{"formula": "Zr2TaSe6", "sg": "C2/m", "xc": "r2SCAN+rVV10", "bare intraband plasma frequency ħω_p [eV]": 2.64, "minimum unscreened plasma energy over polarizations [eV]": 1.00, "lowest bulk plasmon energy [eV]": 0.88, "width of the transparent region above the plasmon frequency [eV]": 0.03, "solar absorptance of an opaque sample [%]": 63, "visible light transmittance of a 10 nm film [%]": 45}